r²SCAN+SOC gives the RbAlSbH(11-20) surface (R3m) (4.4 Å film) an electron affinity of 1.86 eV. EAM (force field) predicts that Ta5TiFe2 (P-4m2) has a transverse speed of sound in a polycrystal of 1.934 km/s and an elastic Debye temperature of 254.3 K. OFR2 predicts that ZrTiTeSe2S (P2/m) (remark: doubtful: it includes the strain energy of another functional's geometry) has an energy of mixing from ZrTiSe2S2 and ZrTiTe2Se2 in the P2/m structure of 9.071 meV/atom. SevenNet-0 (machine-learned potential) predicts that Nb3VO8 (C2/m) has a shear modulus (Hill average) of 22.37 GPa, a Young's modulus (Hill average) of 59.74 GPa, a highest zone-centre vibration of the computed cell of 792.9 cm⁻¹, a Poisson's ratio (Hill average) of 0.335, a longitudinal speed of sound in a polycrystal of 4.560 km/s and a transverse speed of sound in a polycrystal of 2.271 km/s. DFT-LDA gives a free-standing 2D crystal of TiSn4Se10 an electron affinity of 5.84 eV. DFT (PBEsol) gives neutral V_Sc (next to 5 Br and 1 Ni) in Sc7NiBr12 (R-3) (40-atom cell) a net spin moment of the cell of 1 μB and a largest spin moment on one atom of 0.250 μB. HSE06 hybrid DFT gives neutral V_Co in Co8NiB2Si4 (I-42m) (30-atom cell, from the pure elements) (remark: doubtful: it includes the strain energy of another functional's geometry) a defect formation energy of 0.57 eV. r²SCANh gives Ni_Si (site 3 of 3) in HP2-SiS2 (1 in 12) (remark: doubtful) a calculated widest gap near the Fermi level of 1.812 eV.